First-principles data

We ran r2SCAN on Ti₃AuC [Cmcm, no. 63] and found that its bulk modulus is 169 GPa. When TaNb₁₄Pd [Cmmm, no. 65] is calculated with r2SCAN, the bulk modulus is 180 GPa. We ran r2SCAN+U on MgTiV(PO₄)₃ [Cc, no. 9] and found that its bulk modulus is 138 GPa. When Ti6Ru5Ir [Immm] is calculated with r2SCAN, the bulk modulus is 234 GPa. We ran r2SCAN on CaPd₂Bi [Fm3̄m, no. 225] and found that its bulk modulus is 85 GPa. When Ag5AuZn6 [Immm] is calculated with r2SCAN, the bulk modulus is 111 GPa. When Ca₃InP₃ [Pnma, no. 62] is calculated with r2SCAN, the bulk modulus is 52 GPa. When SmCo₃B₂ [P6/mmm, no. 191] is calculated with r2SCAN, the bulk modulus is 201 GPa. When MgIn4SnSe8 [R3m] is calculated with r2SCAN+rVV10, the bulk modulus is 56 GPa. We ran r2SCAN+rVV10 on NaReH₂Cl₈ [P1̄, no. 2] and found that its bulk modulus is 12 GPa. When InBi [Immm, no. 71] is calculated with r2SCAN+rVV10, the bulk modulus is 51 GPa. We ran r2SCAN+rVV10 on MgHg₄S₅ [I4̄m2, no. 119] and found that its bulk modulus is 62 GPa. When Sc5MgPd4 [P4/mmm] is calculated with r2SCAN, the bulk modulus is 88 GPa. When Ba2ScO3F [P4/nmm] is calculated with r2SCAN, the bulk modulus is 92 GPa. We ran r2SCAN on CrRh₄Al₃ [Pmmm, no. 47] and found that its bulk modulus is 208 GPa. When Ca₂IrZn₃ [R3̄m, no. 166] is calculated with r2SCAN, the bulk modulus is 84 GPa. When TaVSi₄ [P2, no. 3] is calculated with r2SCAN, the bulk modulus is 190 GPa. When Sr₂Mg₂Zn₁₅ [R3̄m, no. 166] is calculated with r2SCAN, the bulk modulus is 66 GPa. We ran r2SCAN on BaNiPdZn [R3m, no. 160] and found that its bulk modulus is 58 GPa. When pyrite-type RuS₂ is calculated with r2SCAN, the bulk modulus is 183 GPa. We ran r2SCAN on Mg8RhGe2 [C2/m] and found that its bulk modulus is 57 GPa. We ran r2SCAN+rVV10 on RbAs₂S₄ [P1̄, no. 2] and found that its bulk modulus is 17 GPa. When Pr₃RuO₇ [Amm2, no. 38] is calculated with r2SCAN, the bulk modulus is 112 GPa. When La₄CoNi₃ [Pmm2, no. 25] is calculated with r2SCAN, the bulk modulus is 50 GPa. When BaSr₂S₃ [P3̄m1, no. 164] is calculated with r2SCAN+rVV10, the bulk modulus is 51 GPa. We ran r2SCAN on MgZrO₃ [R3c, no. 161] and found that its bulk modulus is 161 GPa. We ran r2SCAN on NiAu₇ [Fm3̄m, no. 225] and found that its bulk modulus is 159 GPa. When Ba3Fe2O7 [I4/mmm] is calculated with r2SCAN+U, the bulk modulus is 115 GPa. We ran r2SCAN on SrCu₄P₃ [P4/mmm, no. 123] and found that its bulk modulus is 105 GPa. We ran r2SCAN on Ba₄Ir₃TaO₁₂ [R3̄m, no. 166] and found that its bulk modulus is 147 GPa. We ran r2SCAN+rVV10 on AgBiSbS₄ [Imma, no. 74] and found that its bulk modulus is 63 GPa. We ran r2SCAN on KCuO [I4/mmm] and found that its bulk modulus is 36 GPa.